DFT results

NiPt2F11 (space group Ibam) / r2SCAN+U+rVV10 / net magnetic moment μ 0.21 μB per atom
TlAg₂MnS₄ (space group I4̄2m) / DFT-r2SCAN / net magnetic moment μ 0.25 μB per atom
CaAgF₅ (space group P2₁/c) / DFT-r2SCAN / net magnetic moment μ 0.00 μB per atom
Sr2Ca17 (space group R-3m) / DFT-r2SCAN / net magnetic moment μ 0.04 μB per atom